Computed values

* c-BN, defect pair of a C substitutional on B and a vacant B site (CB–VB), charge +1, spin 3/2, about Cs symmetry, nucleus: B with 4 N at 1.52 to 1.59 Å, 4.08 Å from the atom with the most spin, mean of 2 alike: HSE06 (remark: in a test radical the isotropic part was over 25% off the all-electron value) A(¹¹B) principal value (smallest in magnitude) -4.50 MHz, middle ¹¹B hyperfine tensor eigenvalue (ordered by magnitude) -7.35 MHz, ¹¹B principal hyperfine component A<sub>zz</sub> (largest in magnitude) -8.01 MHz, core polarisation term of the ¹¹B isotropic HFCC 0.61 MHz
* C2H5 adsorbed on Ir(111) precovered with 1.9 (EtCp) per nm², 1.61 nm² cell: rev-vdW-DF2 net QTAIM charge on the adsorbate -0.15 e, ΔWF on adsorption 0.05 eV, highest adsorbate normal-mode frequency (harmonic approximation) 2962 cm⁻¹
* HfZrO<sub>4</sub> (space group Pc), defect pair of a W substitutional on Hf and a H interstitial defect (W<sub>Hf</sub>–H<sub>i</sub>), polar orthorhombic phase, Hf and Zr in alternate (001) planes, charge 0, spin 1/2, about C1 symmetry, nucleus: Zr with 7 O at 2.04 to 2.26 Å, 3.49 Å from the atom with the most spin: r2SCAN on HSE06 geometries (remark: not checked against measurements) ⁹¹Zr nuclear quadrupole coupling constant (NQCC) 21.7 MHz
* glassy Ga<sub>2</sub>O<sub>3</sub>, reaction Ga-O + HCl → Ga-Cl + H-O of one molecule with one Ga-O bond, at one 2.03 Å bond picked for a low transition state, with the attacked Ga bonded to 5 O, and the leaving O to 4 Ga at angles of 92°, 94° and 138° to the bond: PBE0-D3(BJ) on r2SCAN+rVV10 geometries (remark: a learned potential made the glass; the molecule splits at another bond first) theoretical Γ–Γ gap of the periodic cell in the product configuration 4.03 eV
* wurtzite GaN (space group P63mc), In on Ga's site next to a vacancy of Ga, charge -1, spin 1, about Cs symmetry, nucleus: Ga with 4 N at 1.85 to 1.98 Å, 3.3 Å from the atom with the most spin, mean of 2 alike: PBEsol on HSE06 geometries (remark: the isotropic part lacks core polarization) ⁶⁹Ga isotropic hyperfine coupling -11.9 MHz, b(⁶⁹Ga) (axial hf term, A∥ = a + 2b) 0.69 MHz
* amorphous Hf2Si2O5N2, reaction Hf-O + H2 → Hf-H + H-O of one molecule with one Hf-O bond, at one 2.11 Å bond picked for a low product, with the attacked Hf bonded to 4 O and 2 N, and the leaving O to 3 Hf at angles of 91° and 122° to the bond, at the transition state: r2SCAN+rVV10 (remark: a learned potential made the glass) net Bader charge of the hafnium atom under attack 2.44 e, Bader effective charge of the departing O atom -1.23 e, partial charge (Bader) on the attacking H of the molecule -0.32 e, QTAIM charge of the transferred H atom 0.27 e
* hexagonal MoP (space group P-6m2), Cl interstitial defect (Cl<sub>i</sub>), most stable site, Cl next to 3 Mo and 6 P, Cl taken from Cl2 gas: r2SCAN+rVV10 on rescaled r2SCAN geometries (remark: not checked against measurements) solution energy E<sub>sol</sub> excluding zero-point energy 6.29 eV, heat of solution with the ZPE correction calculated in r2SCAN 6.35 eV
* amorphous In-Zn-O with In:Zn = 1:5, O atom (bonded to 1 In and 3 Zn; 2.75 Å from the defect) at interstitial H (charge -1; as H on metal; nearest metals Zn at 1.7 Å, In at 1.9 Å, In at 2.8 Å, Zn at 2.8 Å and Zn at 2.9 Å): r2SCAN (remark: such values missed their lab check; a learned potential made the glass; usually not the lowest form at this charge) C_Q(¹⁷O) -3.02 MHz, electric field gradient asymmetry parameter 0.55
* CdSe (space group F-43m), in tension along [111], other stresses relaxed: r2SCAN d(Cd–Se) of the most stretched bond at tensile strain ε = 20% 3.219 Å
* reaction RuCp2* → Ru(Cp)* + (Cp)* on Ru(10-15) precovered with 8.9 O per nm², 1.69 nm² cell: harmonic transition-state theory on r2SCAN+rVV10//rev-vdW-DF2 (remark: the same calculation in rev-vdW-DF2 missed its lab check on clean surfaces' barriers; the layer rearranges into a higher form than its reference, and a lower one may exist; an adsorbate's ring lies on the surface, and has nearly left its metal; the layer has a lower arrangement that the search missed; the search may have missed a lower arrangement of the layer; may be too fast, as any rise to the separated fragments isn't counted) lg(k<sub>fwd</sub>/s⁻¹) at 200 °C 8.3, lg(k<sub>fwd</sub>/s⁻¹) at 300 °C 9.2, lg(k<sub>fwd</sub>/s⁻¹) at 400 °C 9.9
* tetragonal HfSiO<sub>4</sub> (space group I4<sub>1</sub>/amd), Pt interstitial defect (Pt<sub>i</sub>): DD-RSH-CAM (remark: a lower state may be missing; this method missed its lab check on levels) zero-phonon line for electron capture in charge state +1 4.58 eV, relaxation energy E<sub>rel</sub> (electron capture, initial charge +1) 1.70 eV, avg. phonon energy (e⁻ capture at q = +1) 64 meV, lower limit on the Huang–Rhys factor for electron capture by a center of charge +1 26.4, classical CC-diagram barrier to nonradiative electron trapping by a defect of charge +1 1.22 eV, photoluminescence peak energy for radiative recombination of a conduction-band electron with the defect in charge state +1 2.88 eV
* second transition state in the aqueous cleavage of the Si-Si bond of SiH(OH)-Si on an edge of a ten-atom cage cut from silicon and capped with H, as on a (100) face (a cluster model of silicon) by HF with H3O⁺, 3 further explicit waters, etchant at 1 mol/L, its parts already together, associative path; at this point: Si-Si breaks and 2 H transfers: ωB97M-V/SMD//B3LYP-D4 WBI(Si–Si_leaving) 0.12, partial charge on the central Si from IAO population analysis 1.25 e, IAO charge on the leaving Si -0.41 e
* 4H-SiC (space group P63mc), B on Si's site next to Mg on Si's site, 4H polytype, charge 0, spin 3/2, on the quasi-cubic site of Si and the quasi-cubic site of Si, about C1 symmetry, nucleus: C with 1 B at 1.77 Å and 3 Si at 1.89 to 1.90 Å, 2.62 Å from the atom with the most spin: HSE06 (remark: the ground state is unsure) carbon-13 contact hyperfine coupling 17.9 MHz, dipolar ¹³C hyperfine coupling constant T (A∥ = a<sub>iso</sub> + 2T) 3.35 MHz, integrated spin magnetization in the atom's Voronoi volume 0.106 electrons, integrated s spin density inside the atomic PAW sphere 0.009 electrons, atomic p spin population ρ<sub>p</sub> (PAW sphere) 0.060 electrons
* fluorinated m-HfO<sub>2</sub>(001) (7.6 bridging F nm⁻²), further modified with 5.7 nm⁻² of O each replaced by 2 F, recoil ejection of F from the surface, kick along the outward normal to the F atom, which has 3 F-Hf bonds to the surface and lies 2.37 Å below the highest atom, 1.06 nm² cell at 0 K: r2SCAN molecular dynamics (remark: not checked against measurements; it passes close to another atom; a weaker kick sends it skimming sideways, and might free it in the end; from the kinematics of one elastic head-on hit from behind, so not a sputtering threshold) E<sub>min</sub> for He ions to deliver the threshold recoil 28.3 eV, E<sub>min</sub> for Ne ions to deliver the threshold recoil 16.3 eV, E<sub>min</sub> for Ar ions to deliver the threshold recoil 18.6 eV, E<sub>min</sub> for Kr ions to deliver the threshold recoil 27.0 eV, E<sub>min</sub> for Xe ions to deliver the threshold recoil 36.9 eV, minimum incident electron energy to transfer the threshold recoil energy 126 keV
* amorphous Ga-Zn-O with Ga:Zn = 2:1, Zn atom (bonded to 4 O; 3.95 Å from the defect) at an O vacancy (charge +2; the missing O was bonded to 2 Ga and 1 Zn; nearest metals Ga at 2.1 Å, Zn at 2.1 Å, Ga at 2.5 Å, Zn at 2.8 Å and Ga at 3.1 Å): LAK on r2SCAN geometries (remark: such values missed their lab check; a learned potential made the glass; includes a lasting rearrangement of the glass) ⁶⁷Zn quadrupolar coupling constant C_Q -19.4 MHz
* perovskite BaZrO3 with 2 N for O and 1 O vacancy in 8 formula units, lowest arrangement found, stress-free, space group P1, pseudocubic axes a ≤ b ≤ c: LDA (remark: not checked against measurements) lattice constant a 4.143 Å, cell parameter along the b axis 4.152 Å, c-axis length 4.165 Å, cell volume divided by the number of formula units 71.65 Å³, average bond angle at anions shared by neighboring octahedra 170.3 deg, largest departure of a unit-cell angle from 90° 0.1 deg
* hexagonal La2O3 (space group P-3m1), Ge on La's site next to Si on La's site, charge +1, spin 1/2, about C1 symmetry, nucleus: O with 1 Ge at 1.87 Å and 5 La at 2.76 to 3.01 Å, 1.87 Å from the atom with the most spin: r2SCAN on HSE06 geometries (remark: this charge is never the stable one; in a test radical the isotropic part was over 25% off the all-electron value) ¹⁷O isotropic hyperfine coupling constant -52.1 MHz, uniaxial hyperfine constant b of the oxygen-17 nucleus (A∥ = a + 2b) -22.3 MHz
* monoclinic As2Se3 (space group P21/c), interstitial Ag: HSE06 r<sub>min</sub>(Ag–Se), charge state q = +1 2.71 Å, r<sub>min</sub>(Ag–As), charge state q = -1 2.52 Å
* bare (111)-oriented rhodium surface, ordered monolayer of the alcohol C12H26O (R-OH → RO* + ½ H2, R = dodecyl), 4.6 molecules per nm², 2 per cell: rev-vdW-DF2 (remark: this kind of calculation missed its lab check; such tilts were far too large) average cant angle of the tails, measured from the surface normal 38.5 deg
* interstitial Si near the interface of SiO2 on Si(001) (model 3), 2.3 Å into the amorphous SiO2 from interface 1, bonded to 2 O + 2 Si at charge +2, bonded to 3 Si at charge -2: HISS (remark: one site in one model; one charge is only metastable; its depth differs with its charge; the same calculation in HSE06 missed its lab check) -1/-2 trap level above the silicon valence band edge 2.65 eV
* adsorbed MoOCl<sub>3</sub> on Mo(110) with preadsorbed H at 10.7 atoms/nm², 1.12 nm² cell: r2SCAN+rVV10//rev-vdW-DF2 (remark: the same calculation in rev-vdW-DF2 missed its lab check on clean surfaces; it may split as it lands; an adsorbed state may be short-lived) weakening of adsorption relative to the clean surface (positive if weaker) 1.08 eV
* W-site Ti at the commensurate tetragonal WSi<sub>2</sub>(110)/TiN(111) heterointerface, N-terminated on the TiN side, one solute atom per 0.71 nm², matched at 4:9 surface cells, rotated by 0.2°, TiN strained by 1.2% and 0.4%: PBEsol (remark: the same calculation in r2SCAN missed its lab check; an idealized interface, with no sites tried inside the TiN; the fracture surfaces are metastable) solute-induced change in the work of separation per solute atom in the Rice-Wang model, solute on the WSi<sub>2</sub> side after fracture (negative = embrittling) 0.82 eV
* amorphous In-Ga oxide (In:Ga = 1:5), Ga atom (bonded to 5 O at 1.82 to 2.25 Å), defect-free, quenched sample 6: r2SCAN (remark: such values missed their lab check; a learned potential made the glass) C_Q(⁷¹Ga) 26.6 MHz, electric field gradient asymmetry parameter 0.37
* amorphous InGaZnO4 of low density (5.24 g/cm³), O atom (of those within 4 Å) whose 1s level changes most at an O vacancy (charge +2): LAK with a full core hole on r2SCAN geometries (remark: such values missed their lab check; a learned potential made the glass; some sites aren't minima in HSE06; most sites include a lasting rearrangement of the glass) O K-edge XAS center-of-mass shift vs. the same atom with no defect (avg. of 35 sites) -0.15 eV, minimum signed shift among 35 sites of the O K-edge NEXAFS centroid from that of the same atom in the defect-free cell -0.57 eV, O K-edge XANES centroid shift vs. the same atom without the defect (max of 35 sites) 0.41 eV, O K-edge NEXAFS centroid shift scatter (1σ, N = 35 sites) 0.25 eV, average shift in the center of gravity of the O K-edge absorption relative to the same atom without the defect (3 sites with 1 Ga and 2 Zn nearest neighbors) -0.15 eV, average shift in the center of gravity of the O K-edge absorption relative to the same atom without the defect (3 sites with 2 In and 1 Ga nearest neighbors) -0.17 eV
* Co/Si-terminated CoSi<sub>2</sub>(110) with B in a subsurface interstitial position, 1.2 B atoms/nm², most stable site up to 2.15 Å deep: rev-vdW-DF2 (remark: a host atom moved far off its site) smallest of the three boron vibration frequencies in the rigid-lattice approximation 376 cm⁻¹, B local vibrational mode (LVM) frequency, middle of three, host frozen 432 cm⁻¹, B vib. freq. (fixed host, max. of 3 modes) 599 cm⁻¹
* a-In–Ga–Zn–O with cation ratio In:Ga:Zn = 2:1:3, O atom (neighbours Ga at 1.84 Å (which has 4 O), Ga at 1.86 Å (5 O), Zn at 1.92 Å (3 O); 2.78 Å from the defect) at interstitial H (charge -1; as H on metal; nearest metals Zn at 1.6 Å, Zn at 1.7 Å, Ga at 2.5 Å, Zn at 2.5 Å and Ga at 3.0 Å): HSE06 on r2SCAN geometries (remark: such values missed their lab check; a learned potential made the glass; usually not the lowest form at this charge) C_Q(¹⁷O) -4.70 MHz, electric field gradient asymmetry parameter 0.63
* bixbyite In<sub>2</sub>O<sub>3</sub> (space group Ia-3), defect pair of a N substitutional on O and a vacant In site (NO–VIn), charge +1, spin 1/2, on the In site with 6 O at a mean 2.19 Å, about C1 symmetry, nucleus: In with 6 O at 2.12 to 2.30 Å, 3.04 Å from the atom with the most spin: HSE06 (remark: this charge is never the stable one; the isotropic part lacks core polarization) Fermi contact hyperfine parameter a of ¹¹⁵In 124 MHz, b(¹¹⁵In) (A∥ = a + 2b) 5.58 MHz
* HfF<sub>4</sub> in the amorphous phase, ligand transfer F* + TiCl4 → Cl* + TiFCl3, which hands Cl to a top Hf atom (originally bonded to 6 F), 1.39 nm² cell: r2SCAN+rVV10 (remark: one site of one small amorphous model) zero-point energy contribution to the activation energy from the adsorbed state 0.00 eV, difference in zero-point vibrational energy between the transition state and the separated reactants 0.03 eV, ZPE correction to the adsorption energy before reaction 0.04 eV, zero-point correction to ΔE<sub>r</sub>, non-interacting reactants to non-interacting products 0.00 eV
* hydroxylated α-cristobalite SiO<sub>2</sub>(101) with 4.9 single silanols per nm², reaction O-Ti(C5H5)(NMe2)2* + O3 → O-Ti(NMe2)2(C5H5O3)* (oxidant's insertion; following O-H* + TiCp(NMe2)3 → O-Ti(C5H5)(NMe2)2* + HNMe2; the grafted Ti is bonded to one O of the surface), 1.63 nm² cell: rev-vdW-DF2//r2SCAN+rVV10 (remark: not checked against measurements; an electron probably moves on adsorption; the surface has already gained unpaired spins) energy of adsorption before reaction, with negative values for bound states -0.95 eV
* transition state for aqueous cleavage of the Nb-O bond in the NbO(OH)2-ONbO(OH)2 cluster model of Nb2O5 by OH⁻, 3 further explicit waters, etchant at 1 mol/L, hydrolysis; at this point: Nb-O breaks: ωB97M-V/SMD//B3LYP-D4 Wiberg bond index of the Nb–O bond to the leaving group 0.07
* amorphous Ga-Zn-O with Ga:Zn = 1:1, O atom (bonded to 1 Ga and 3 Zn at 1.85 to 2.07 Å), defect-free, quenched sample 8: HSE06 on r2SCAN geometries (remark: such values missed their lab check; a learned potential made the glass) C_Q(¹⁷O) 2.66 MHz
* unsaturated Ge bond with Ge_2Si back-bonds near the SiO<sub>2</sub>/Si<sub>0.25</sub>Ge<sub>0.75</sub>(001) interface, Si<sub>0.25</sub>Ge<sub>0.75</sub> being strain-free, 0.5 Å into the Si0.25Ge0.75 from interface 2, total charge 0, reaction: Ge• + NH3 → Ge-NH2 + H: r2SCAN+rVV10 + transition-state theory with a kT/h prefactor (remark: one path at one site in one model; the bonds that change differ from those named; the released atom ends up bonded, not free; not checked against measurements) zero-point-corrected log10 of the reverse reaction rate in s⁻¹ at 125 °C 8.9, zero-point-corrected log10 of the reverse reaction rate in s⁻¹ at 400 °C 10.8